Computed values

trigonal MnBaO2 (space group P3121) by SevenNet-0 (machine-learned potential) => elastic tensor component C44 24.17 GPa, Poisson's ratio from the Hill-averaged bulk and shear moduli 0.344, longitudinal wave velocity of the polycrystalline aggregate 4.389 km/s, shear sound speed (polycrystalline) 2.143 km/s, elastic Debye temperature θ_D 270.5 K
HfNbRuNi (space group P4mm) by SevenNet-l3i5 (machine-learned potential) => elastic tensor component C44 4.36 GPa, Poisson's ratio from the Hill-averaged bulk and shear moduli 0.467
tetragonal CuUC2 (space group P4/nmm) by MACE-MPA-0 (machine-learned potential) => elastic tensor component C44 63.62 GPa, Poisson's ratio from the Hill-averaged bulk and shear moduli 0.333, longitudinal wave velocity of the polycrystalline aggregate 5.099 km/s, shear sound speed (polycrystalline) 2.554 km/s, elastic Debye temperature θ_D 376.8 K
Hf3Ru4Sb (space group R-3m) by SevenNet-0 (machine-learned potential) => elastic tensor component C44 30.74 GPa, Poisson's ratio from the Hill-averaged bulk and shear moduli 0.418, longitudinal wave velocity of the polycrystalline aggregate 4.332 km/s, shear sound speed (polycrystalline) 1.629 km/s, elastic Debye temperature θ_D 213.9 K